crystal, case, functional, remark, result
a free-standing (011) film of 12 cation layers cut from non-polar orthorhombic (Pbcn) Hf0.5Zr0.5O2, "indexed on a 4.9 × 5.7 × 5.2 Å cell, Hf and Zr in alternate planes, bare", r2SCAN+rVV10, not checked against measurements, mean bond length of O bound to 2 cations (at the face with the higher vacuum level) 1.98 Å; mean Bader charge of O bound to 2 cations (at the face with the higher vacuum level) -1.25 e; mean bond length of O bound to 3 cations (at the face with the higher vacuum level) 2.07 Å; mean Bader charge of O bound to 3 cations (at the face with the higher vacuum level) -1.32 e
"free-standing HfO2 slab (parent phase: polar orthorhombic Pca21, orientation: (110), cation layers: 8)", "clean slab at -3% equibiaxial strain, polar axis along [001]", r2SCAN+rVV10, not checked against measurements; it may have no barrier to the lower form; only metastable, mean bond length of O bound to 2 cations (at the surface) 2.01 Å; mean Bader charge of O bound to 2 cations (at the surface) -1.27 e; mean bond length of O bound to 3 cations (at the surface) 2.07 Å; mean Bader charge of O bound to 3 cations (at the surface) -1.30 e
unsupported (112) nanosheet comprising 8 cationic layers of t-ZrO2 (P42/nmc), "indices based on a 3.6 × 3.6 × 5.2 Å unit cell, 1×2 in-plane supercell, no adsorbates", r2SCAN+rVV10, not checked against measurements; it may have no barrier to the lower form; only metastable, mean bond length of O bound to 2 cations (at the face with the lower vacuum level) 2.02 Å; mean Bader charge of O bound to 2 cations (at the face with the lower vacuum level) -1.25 e; mean bond length of O bound to 3 cations (at the face with the lower vacuum level) 2.15 Å; mean Bader charge of O bound to 3 cations (at the face with the lower vacuum level) -1.32 e